Computed values

crystal; space group; functional; result
NdMnB4; Pbam; r2SCAN; "elastic constant (C11) 455 GPa; elastic constant (C12) 41.3 GPa; elastic constant (C13) 71.3 GPa; elastic constant (C22) 444 GPa; elastic constant (C23) 69.1 GPa; elastic constant (C33) 289 GPa"
Ba3SrMo4O16; P1; r2SCAN; bulk modulus 65 GPa
Ba2Sr2Sn15; R-3m; r2SCAN; "width of hyperbolic range 0.00 eV; mean interband ε2 from 800 to 2500 nm 57"
Sc6Se2S3; C2/m; r2SCAN; "interband ε2 (0.5 eV) 78; interband ε2 (0.75 eV) 46; interband ε2 (1 eV) 28; interband ε2 (1.25 eV) 18; interband ε2 (1.5 eV) 19; interband ε2 (2 eV) 12"